DFT results

| compound | case | functional | remark | surface stress along the cell's 5.04 Å edge (positive if tensile) [N/m] | surface stress perpendicular to the cell's 5.04 Å edge (positive if tensile) [N/m] | magnitude of the shear surface stress along the cell's 5.04 Å edge [N/m] |
|---|---|---|---|---|---|---|
| unsupported 5-cation-layer HfO<sub>2</sub> (010) slab cleaved from the antipolar Pbca phase | hkl relative to a 10.0 Å × 5.2 Å × 5.0 Å cell, unpassivated | r2SCAN+rVV10 | not checked against measurements | -2.26 | -4.47 | 0.00 |
| polar o-phase (Pca21) Hf<sub>0.5</sub>Zr<sub>0.5</sub>O<sub>2</sub> (101) film with 8 layers of metal ions and vacuum on both sides | polar axis c, Hf and Zr in alternate planes, with 1 × (O replaced by N on the positive face and H⁺ added on the negative face) per 37 Å² cell | r2SCAN+rVV10 | not checked against measurements | -0.21 | 3.79 | 0.51 |